Calculated properties

[PBEsol ΔSCF on r2SCAN+rVV10 geometries] (101) surface of α-cristobalite SiO₂ with a single-silanol density of 4.9 nm⁻², C atom (in C5H14InO; bonded to 3 H and In; one of 2 alike) of reacted InMe2(OiPr) (turned into C5H14InO (with H from the slab, on O)), surface coverage 0.61 nm⁻² (remark: its lab check passed, but had no case like this; other products may be lower): binding energy E_b of the carbon 1s level with respect to the vacuum level of the surface without adsorbates (calibrated to one measured line) = 289.60 eV
[RPBE ΔSCF on r2SCAN+rVV10 geometries] Mo(110) surface with a 1/2 ML (2×1) oxygen overlayer in threefold sites, C atom (bonded to 2 F and C, and to Mo of the surface; one of 2 alike) of intact adsorbed hexafluorobutadiene, surface coverage 0.89 nm⁻² (remark: its lab check passed, but had no case like this; a bond of the surface opens): C 1s binding energy (referenced to the Fermi level, calibrated to one measured line) = 287.56 eV
[r2SCAN ΔSCF on r2SCAN+rVV10 geometries] pristine Ir(111), C atom (bonded to 3 H and O) of intact adsorbed SiMe3(OMe), surface coverage 0.98 nm⁻² (remark: its lab check passed, but had no case like this): C 1s binding energy (referenced to the Fermi level, calibrated to one measured line) = 285.62 eV
[HSE06 ΔSCF on r2SCAN+rVV10 geometries] bare Si(100), with buckled dimers (p(2×2)), C atom (bonded to H, N and C; one of 2 alike) of intact adsorbed pyridine, coverage 0.85 per nm² (remark: less sure, as electrons probably drifted into a level that the hole pulls down): binding energy E_b of the carbon 1s level with respect to the vacuum level of the surface without adsorbates (calibrated to one measured line) = 291.09 eV
[PBEsol ΔSCF on r2SCAN+rVV10 geometries] bare NiAl(110), C atom (in C4F4; bonded to F and 2 C) of reacted hexafluorobutadiene (split into 2 × F (on Al) and C4F4 (on Al and Ni)), coverage 1.08 per nm² (remark: its lab check passed, but had no case like this; other products may be lower): C 1s binding energy (referenced to the Fermi level, calibrated to one measured line) = 286.12 eV
[PBEsol ΔSCF on r2SCAN+rVV10 geometries] bare monoclinic HfO2(-111), C atom (bonded to O and Mo, and to O of the surface) of intact adsorbed Mo(CO)6, coverage 0.76 per nm² (remark: its lab check passed, but had no case like this; less sure, as electrons probably drifted into a level that the hole pulls down): binding energy E_b of the carbon 1s level with respect to the vacuum level of the surface without adsorbates (calibrated to one measured line) = 292.09 eV
[PBEsol ΔSCF on r2SCAN+rVV10 geometries] amorphous Al₂O₃ with 7.2 OH groups/nm², C atom (bonded to 3 H and Ga; one of 3 alike) of intact adsorbed GaMe3, surface coverage 0.90 nm⁻² (remark: its lab check passed, but had no case like this; one small patch, and a learned potential made the glass; the surface is metastable, as it has a lower form; a bond of the surface opens): binding energy E_b of the carbon 1s level with respect to the vacuum level of the surface without adsorbates (calibrated to one measured line) = 288.23 eV
[r2SCAN ΔSCF on r2SCAN+rVV10 geometries] NH₂/NH-terminated a-Si₃N₄ (4.3 NH₂ nm⁻², 4.3 NH nm⁻²), C atom (bonded to 3 H and N; C-N 1.48 Å; one of 7 alike) of intact adsorbed Hf(NMe2)4, surface coverage 0.86 nm⁻² (remark: its lab check passed, but had no case like this; one small patch, and a learned potential made the glass; the surface is metastable, as it has a lower form; a bond of the surface opens): binding energy E_b of the carbon 1s level with respect to the vacuum level of the surface without adsorbates (calibrated to one measured line) = 289.87 eV